Simulation summary

compound	system	theory	remark	result
Si-N bond breaking in silicon nitride (modeled by the cluster Si(NH$_{2}$)F$_{2}$-N(SiH$_{3}$)$_{2}$) by an aqueous etchant of HF plus H$_{3}$PO$_{4}$	3 further explicit waters, etchant at 1 mol/L, its parts already together, associative path	ωB97M-V/SMD//B3LYP-D4	this method missed its lab check	ΔE$_{elec}$ of the reactant complex vs. separated reactants -37.7 kJ/mol; ΔE$_{el}$ (separated reactants → INT1 adduct) -107.5 kJ/mol; E$_{elec}$ of the Si–O bond-forming transition state TS2 relative to the sum of the isolated reactant energies -86.5 kJ/mol; ΔE(TS3) vs. separated reactants (2 H transfers) -117.0 kJ/mol; E$_{el}$(INT3, adduct) − E$_{el}$(separated reactants) -153.6 kJ/mol; TS4 electronic energy relative to infinitely separated reactants (Si-N bond scission) -117.1 kJ/mol
H$_{2}$O$_{2}$/HCl oxidation of the Si-Si bond in SiH(OSiH$_{3}$)$_{2}$-SiH$_{3}$, a cluster model of the native oxide on silicon, in water	3 further explicit waters, etchant at 1 mol/L, its parts already together, one-step oxidation	ωB97M-V/SMD//B3LYP-D4	this method missed its lab check	ΔE$_{elec}$ of the reactant complex vs. separated reactants -25.1 kJ/mol; electronic energy of the transition state relative to the separated reactants (2 Si-O bonds form, Si-Si breaks, O-O breaks and 3 H transfers) 59.5 kJ/mol; electronic energy of the post-reactive complex measured from the reactants at infinite separation -592.6 kJ/mol
cleavage of the Ge-Ge linkage in the Ge cluster model GeH(OH)$_{2}$-GeH$_{3}$ by aqueous F⁻ together with NH$_{4}$⁺	3 further explicit waters, etchant at 1 mol/L, its parts already together, direct path with no adduct	ωB97M-V/SMD//B3LYP-D4	this method missed its lab check	ΔE$_{elec}$ of the reactant complex vs. separated reactants -50.0 kJ/mol; electronic energy of the first transition state relative to the separated reactants (Ge-F forms and Ge-Ge breaks) 51.4 kJ/mol; electronic energy of the intermediate (bond cleaved, new group on the center) relative to the separated reactants 45.3 kJ/mol; electronic energy of TS2 (H transfer) relative to the separated reactants 72.8 kJ/mol; electronic energy of the post-reactive complex measured from the reactants at infinite separation -40.8 kJ/mol
aqueous-phase hydrolysis of the Si–C linkage in Si(OSiH$_{3}$)(OH)$_{2}$-CH$_{3}$, a cluster mimicking a low-dielectric-constant organosilicate, with the assistance of NH$_{3}$	3 further explicit waters, etchant at 1 mol/L, associative path	ωB97M-V/SMD//B3LYP-D4	this method missed its lab check	ΔE$_{elec}$ of the reactant complex vs. separated reactants -43.7 kJ/mol; electronic energy of the first transition structure (Si–O formation accompanied by H transfer) measured from the reactants at infinite separation 4.7 kJ/mol; E$_{el}$(adduct intermediate) − E$_{el}$(separated reactants) -16.5 kJ/mol; electronic energy of the second transition state (Si–C bond breaking with hydrogen transfer) with respect to the isolated reactants 96.9 kJ/mol; electronic energy of the post-reactive complex measured from the reactants at infinite separation -125.3 kJ/mol
Si-Si bond cleavage in Si(SiH$_{3}$)F$_{2}$-SiH$_{3}$ (a cluster model of silicon) by OH⁻ in aqueous solution	6 further explicit waters, etchant at 1 mol/L, associative path	ωB97M-V/SMD//B3LYP-D4	this method missed its lab check	ΔE$_{elec}$ of the reactant complex vs. separated reactants -35.7 kJ/mol; electronic energy of the first transition structure (Si–O formation accompanied by H transfer) measured from the reactants at infinite separation -34.2 kJ/mol; ΔE$_{el}$ (separated reactants → INT1 adduct) -124.5 kJ/mol; ΔE$_{elec}$ of INT2 (bond broken, new group on the center) vs. separated reactants -81.9 kJ/mol; ΔE(TS3) vs. separated reactants (2 H transfers) -68.1 kJ/mol; electronic energy of the post-reactive complex measured from the reactants at infinite separation -236.2 kJ/mol
the aqueous cleavage of the Si-N bond of Si(NH2)(OH)2-N(SiH3)2 (a cluster model of silicon nitride) by HF2⁻ with NH4⁺	3 further explicit waters, etchant at 1 mol/L, its parts already together, associative path	ωB97M-V/SMD//B3LYP-D4	this method missed its lab check	ΔE$_{elec}$ of the reactant complex vs. separated reactants -70.3 kJ/mol; TS1 electronic energy relative to the free reactants (Si-F bond forms) -53.6 kJ/mol; ΔE$_{el}$ (separated reactants → INT1 adduct) -105.1 kJ/mol; E$_{elec}$ of the Si–F bond-forming transition state TS2 relative to the sum of the isolated reactant energies -69.0 kJ/mol; ΔE$_{el}$(separated reactants → adduct IM2) -106.8 kJ/mol; electronic energy of the hydrogen-transfer transition state (TS3) referenced to the infinitely separated reactants -68.5 kJ/mol
Ge-Ge bond of the germanium cluster model Ge(OH)$_{3}$-GeH$_{3}$ undergoing oxidation by H$_{2}$O$_{2}$ plus HF in aqueous solution	3 further explicit waters, etchant at 1 mol/L, its parts already together, multistep oxidation	ωB97M-V/SMD//B3LYP-D4	this method missed its lab check	ΔE$_{elec}$ of the reactant complex vs. separated reactants -41.7 kJ/mol; electronic energy of the first transition state relative to the separated reactants (Ge-O forms, Ge-Ge breaks and 2 H transfers) 27.8 kJ/mol; electronic energy of the intermediate relative to the separated reactants (with the bond broken and nothing in its place) -7.7 kJ/mol; electronic energy of the second transition state relative to the separated reactants (Ge-O forms, O-O breaks and 3 H transfers) 73.4 kJ/mol; electronic energy of the post-reactive complex measured from the reactants at infinite separation -415.4 kJ/mol
the aqueous oxidation of the Si-Si bond of Si(OH)3-Si(SiH3)(GeH3)2 (a cluster model of SiGe) by H2O2	3 further explicit waters, etchant at 1 mol/L, multistep oxidation	ωB97M-V/SMD//B3LYP-D4	this method missed its lab check	ΔE$_{elec}$ of the reactant complex vs. separated reactants -50.0 kJ/mol; electronic energy of the first transition structure (Si–O formation accompanied by H transfer) measured from the reactants at infinite separation 4.2 kJ/mol; E$_{el}$(adduct intermediate) − E$_{el}$(separated reactants) 1.4 kJ/mol; electronic energy of the second transition state relative to the separated reactants (Si-O forms, Si-Si breaks, O-O breaks and 2 H transfers) 31.1 kJ/mol; electronic energy of the post-reactive complex measured from the reactants at infinite separation -573.2 kJ/mol
Zr(OH)$_{3}$–OZr(OH)$_{3}$ + H2O (aqueous Zr–O cleavage, ZrO$_{2}$ cluster model)	4 further explicit waters, in pure water, hydrolysis	ωB97M-V/SMD//B3LYP-D4	this method missed its lab check; includes the metal's uptake of water; the metal may hold too few waters; forms with a further bridge, which can be much lower, were left out	ΔE$_{elec}$ of the reactant complex vs. separated reactants -163.0 kJ/mol; E$_{el}$(TS) − ΣE_el(isolated reactants) for Zr–O cleavage -108.1 kJ/mol; electronic energy of the post-reactive complex measured from the reactants at infinite separation -132.4 kJ/mol
aqueous-phase rupture of the Mo–O linkage in MoO$_{2}$(OH)-OMoO$_{2}$OH, a cluster mimicking MoO$_{3}$, by a pair of HF molecules	3 further explicit waters, etchant at 1 mol/L, its parts already together, a path on which the metal first binds the new group	ωB97M-V/SMD//B3LYP-D4	this method missed its lab check; includes the metal's uptake of water; the metal may hold too few waters; forms with a further bridge, which can be much lower, were left out	ΔE$_{elec}$ of the reactant complex vs. separated reactants -75.4 kJ/mol; TS1 electronic energy relative to the free reactants (Mo-F bond forms) -59.8 kJ/mol; electronic energy of intermediate I1 (bond retained, non-aqua ligand newly attached to the metal) measured from the separated-reactant limit -96.8 kJ/mol; TS3 electronic energy (Mo-O bond breaks, vs. free reactants) -82.9 kJ/mol
aqueous cleavage of the Si-Si bond of SiH2-Si on an edge of a ten-atom cage cut from silicon and capped with H, as on a (100) face (a cluster model of silicon) by acid hydrolysis with H3O⁺	3 further explicit waters, etchant at 1 mol/L, direct path with no adduct	ωB97M-V/SMD//B3LYP-D4	this method missed its lab check; probably too high, as the hydronium must stay beside the bond	ΔE$_{elec}$ of the reactant complex vs. separated reactants -22.5 kJ/mol; electronic energy of the transition state relative to the separated reactants (Si-O forms, Si-Si breaks and 2 H transfers) 121.4 kJ/mol; electronic energy of the post-reactive complex measured from the reactants at infinite separation -55.0 kJ/mol
Ti(OH)$_{2}$F–OTi(OH)$_{3}$ + H2O (aqueous Ti–O cleavage, TiO$_{2}$ cluster model)	3 further explicit waters, in pure water, hydrolysis	ωB97M-V/SMD//B3LYP-D4	this method missed its lab check; includes the metal's uptake of water; the metal may hold too few waters; forms with a further bridge, which can be much lower, were left out	ΔE$_{elec}$ of the reactant complex vs. separated reactants -84.7 kJ/mol; E$_{el}$(TS) − ΣE_el(isolated reactants) for Ti–O cleavage -44.2 kJ/mol; electronic energy of the post-reactive complex measured from the reactants at infinite separation -43.0 kJ/mol